MgZnSe2 (P-4m2), substitutional Ir on the Mg site (Ir(Mg)), an ordered alloy / r²SCAN+rVV10 / shortest Ir–Se bond length, q = +2: 2.41 Å / Ir off-site displacement, q = +2: 0.01 Å / shortest Ir–Se bond length, q = +1: 2.45 Å / Ir off-site displacement, q = +1: 0.02 Å / shortest Ir–Se bond length, q = 0: 2.49 Å / Ir off-site displacement, q = 0: 0.01 Å